Ba3Bi2O8 (11-23) [No. 166] by r²SCAN => surface energy 0.51 J/m2
TaW4 (100) [No. 87] by r²SCAN => surface energy 3.86 J/m2